* t-HfO<sub>2</sub>(1 0 0) slab, 9.0 Å film: HSE06@PBE calculated E<sub>g</sub>^dir 4.911 eV; vs lab value: bulk HfO2 (phase not stated): smallest direct gap = 5.9 eV